Calculated properties

strontium protactinium molybdenum oxide (SrPaMoO6) (P-31c) | r2SCAN | ΔH_f: -3.03 eV/atom
calcium thallium hydride (CaTlH) (P4/nmm) | r2SCAN | ΔH_f: -0.52 eV/atom